crystal, space group, case, theory, remark, me* [mₑ]
ordered Mg₀.₅Cd₀.₅S, "P3m1, no. 156", -, GLLB-SC, -, 0.24
C6H4Br2S, P21/c, at 1 GPa, r2SCAN+D3(BJ), doubtful, 3.43